DFT-HSE06 predicts that the HgS2Sn(1 0 0) surface in No. 2 (3.7 Å thin film) has a work function of 5.8 eV. DFT-r2SCAN gives the Au2Yb(1 1 0) surface in No. 139 (5.2 Å thin film) a distance between the film's outermost nuclei of 2.814 Å. r2SCAN+SOC gives the Au4Sc(0 0 1) surface in No. 87 (6.0 Å thin film) a surface energy of 1.5 J/m². DFT-r2SCAN gives a neutral Co-on-Al antisite (next to 6 Al, 4 Cu and 1 Rh) in RhCoCu2Al6 in P3m1 (30-atom cell) a density of states within about 0.4 eV of the Fermi level of 0.390 states/eV per atom, a spin polarisation near the Fermi level of -4.82 %, a net spin moment of the cell of 2.104 μB and a largest spin moment on one atom of 1.903 μB. optPBE-vdW predicts that Pb_{Al} (site 3 of 3) in Al3Au8 in No. 167 (1 out of 12) has a density of states within about 0.4 eV of the Fermi level of 0.222 states/eV per atom. DFT-r2SCAN predicts that H_{O} (site 2 of 4) in Ba4O10Ti3 in No. 42 (1 out of 20) has a substitution energy of 4.5 eV. DFT-r2SCAN predicts that Co2NbNi in No. 166 has a density of states within about 0.4 eV of the Fermi level of 0.531 states/eV per atom, a spin polarisation near the Fermi level of -38.65 % and a largest spin moment on one atom of 0.729 μB. HISS gives Ni2SeTeY7 in No. 44 a volume of 26 Å³ per atom. BEEF-vdW gives ZrW6B7 in C2/c (far pair) (remark: doubtful: it includes the strain energy of another functional's geometry) an interaction energy of the pair (negative for attraction) of 0.032 eV. DFT-r2SCAN predicts that Pt_{Si}^× in PtSi2Zr2 in No. 71 (35-site supercell, all Δμ = 0 relative to the elemental phases) has a defect formation energy of 0.5 eV. DFT-PBEsol predicts that Au6Bi5In in No. 155 has a calculated band gap of 0.0 eV. DFT-HSE06 gives Pd_{Li} (3-fold site) in anticotunnite dilithium oxide (doped with 6.25% palladium) a calculated gap between filled and empty levels of 2.834 eV, a net spin moment of the cell of 1 μB and a largest spin moment on one atom of 0.685 μB.